crystal	case	theory	remark	smallest of the three pseudocubic lattice parameters [Å]	intermediate pseudo-cubic cell parameter [Å]	maximum pseudocubic lattice parameter [Å]
antipolar orthorhombic (Pbca) Hf0.5Zr0.5O2 with Si on 6.25% of cation sites and uncompensated O vacancies on 1.56% of O sites	stress-free, one quasi-random Hf15Zr15Si2O63 cell	r2SCAN+rVV10	not checked against measurements	4.996	5.052	5.196
antipolar Pbca-HfO2 with 6.25% of the host cations replaced by cerium	clamped to the polar phase's (001) plane at +3% biaxial strain, in its own lowest orientation, one quasi-random Hf30Ce2O64 cell	DFT (LDA)	not checked against measurements	4.855	5.156	5.356
polar orthorhombic ZrO2 (space group 29) with cation-site Er at 6.25% and compensating O vacancies on 1.56% of the O sublattice	clamped to the polar phase's (001) plane at 0% biaxial strain, in its own lowest orientation, one quasi-random Zr30Er2O63 cell	DFT (LDA)	not checked against measurements	5.030	5.058	5.219
orthorhombic antipolar Hf0.5Zr0.5O2 (space group No. 61, Pbca) containing zinc on 3.12% of its cation sites and charge-balancing oxygen vacancies on 1.56% of its O sites	clamped to the polar phase's (111) plane at +2% biaxial strain, in its own lowest orientation, one quasi-random Zr16Hf15ZnO63 cell	r2SCAN+rVV10	not checked against measurements	5.068	5.111	5.289
tetragonal (P42/nmc) HfO2 with Al on 12.5% of the cation sites and Mo on 6.25% of the cation sites	stress-free, one quasi-random Hf26Al4Mo2O64 cell	DFT-PBEsol	not checked against measurements; the tetragonal cell is distorted, and is tetragonal only on average	5.006	5.028	5.191
polar orthorhombic ZrO2 (space group 29) with cation-site La at 6.25% and compensating O vacancies on 1.56% of the O sublattice	clamped to the polar phase's (001) plane at +1% biaxial strain, in its own lowest orientation, one quasi-random Zr30La2O63 cell	DFT (LDA)	not checked against measurements	5.015	5.092	5.291
vacancy-compensated Gd-doped Hf0.75Zr0.25O2 (monoclinic, P21/c) with 6.25% Gd on cation sites and 1.56% vacancies on O sites	stress-free, one quasi-random Hf23Zr7Gd2O63 cell	r2SCAN+rVV10	not checked against measurements	5.142	5.202	5.306
(Sr, W)-codoped t-Hf0.5Zr0.5O2 (P42/nmc) with dopants on 6.25% and 6.25% of cation sites, respectively	stress-free, one quasi-random Hf14Zr14Sr2W2O64 cell	DFT (LDA)	not checked against measurements; the tetragonal cell is distorted, and is tetragonal only on average	5.052	5.082	5.132
orthorhombic antipolar Hf0.5Zr0.5O2 (space group No. 61, Pbca) containing chromium on 12.5% of its cation sites and charge-balancing oxygen vacancies on 3.12% of its O sites	stress-free, one quasi-random Hf14Zr14Cr4O62 cell	r2SCAN+rVV10	not checked against measurements	5.008	5.030	5.191
P21/c ZrO2 with 3.12% of the cations replaced by Ga and 3.12% by V	stress-free, one quasi-random Zr30GaVO64 cell	r2SCAN+rVV10	not checked against measurements	5.126	5.174	5.333
t-HfO2:Tb (P42/nmc) with 6.25% Tb on the cation sublattice and 1.56% charge-compensating V_O on the O sublattice	stress-free, one quasi-random Hf30Tb2O63 cell	DFT-HSE06	not checked against measurements; the tetragonal cell is distorted, and is tetragonal only on average	5.084	5.104	5.185
polar Pca2₁ phase of Hf0.5Zr0.5O2 with 6.25 cat.% La and 6.25 cat.% Ta	clamped to the polar phase's (001) plane at +2% biaxial strain, in its own lowest orientation, one quasi-random Hf14Zr14La2Ta2O64 cell	DFT (LDA)	not checked against measurements	4.965	5.135	5.320
cation-anion co-doped ZrO2 (Al on 3.12% of metal sites, H on 1.56% of anion sites) in the antipolar orthorhombic Pbca phase	stress-free, one quasi-random Zr31AlO63H cell	r2SCAN+rVV10	not checked against measurements	5.023	5.066	5.243
polar orthorhombic Hf0.5Zr0.5O2 (space group 29) with cation-site Er at 6.25% and compensating O vacancies on 1.56% of the O sublattice	clamped to the polar phase's (001) plane at +2% biaxial strain, in its own lowest orientation, one quasi-random Hf15Zr15Er2O63 cell	DFT-PBEsol	not checked against measurements	4.988	5.150	5.357
cation–anion co-doped tetragonal HfO2 (P42/nmc) with Y on 6.25% of cation sites and H on 3.12% of anion sites	stress-free, one quasi-random Hf30Y2O62H2 cell	DFT-PBEsol	not checked against measurements	5.056	5.066	5.160
polar orthorhombic Hf0.5Zr0.5O2 (space group 29) with cation-site Mg at 6.25% and compensating O vacancies on 3.12% of the O sublattice	clamped to the polar phase's (001) plane at -2% biaxial strain, in its own lowest orientation, one quasi-random Hf15Zr15Mg2O62 cell	DFT (LDA)	not checked against measurements	4.902	5.063	5.202